Simulation summary

## ScAlO3 perovskite [Pnma], Er substituting for Sc, 1 in 8
HSE06 results
remark: doubtful
calculated widest band gap in the vicinity of the Fermi level: 6.566 eV

## monoclinic NaAsS₂ (0 0 1) surface [C2/c], 8.2 Å thick film
rSCAN results
VBM depth below vacuum: 5.2 eV

## triclinic AuSbS₂ [P1̄], neutral sulfur vacancy (site 2 of 2), 32-atom host supercell, chemical potentials taken from the elemental phases
mBEEF results
remark: doubtful: it includes the strain energy of another functional's geometry
defect formation enthalpy ΔHf: 1.4 eV

## beta2-Na₂ThF₆ (101̄0) surface, 20.7 Å thick film
r²SCAN+SOC results
E_vac − E_CBM: 1.0 eV

## orthorhombic Au₆Ag₅Ge [Immm], neutral silver vacancy (site 2 of 3), calculated in a cell of 36 atoms
r²SCAN results
average displacement of first-nearest-neighbor atoms away from the defect site: -0.080 Å
largest displacement of a host atom: 0.206 Å

## monoclinic Cd₄Hg₄S₅Te₃ [Pm], zinc substituting for cadmium (site 1 of 4), substituted fraction x = 1/8
r²SCAN results
a: 7.481 Å
lattice parameter b: 4.326 Å
lattice parameter c: 14.43 Å
average distance from the dopant site to its 4 nearest neighbors: 2.519 Å
relative change in volume per atom: -1.386 %

## tetragonal Ti₂Ta₂Co [I4/mmm], neutral titanium-on-tantalum antisite defect, calculated in a cell of 25 atoms
PBEsol results
N(E) within ~0.4 eV of EF: 1.182 states/eV per atom
spin polarization P close to the Fermi level: -1.38 %
largest atomic spin magnetic moment: 0.379 μ_B

## trigonal MoSi₅C₆ [P3m1], neutral silicon vacancy (site 3 of 5), calculated in a cell of 48 atoms
HSE06 results
N(E) within ~0.4 eV of EF: 0.129 states/eV per atom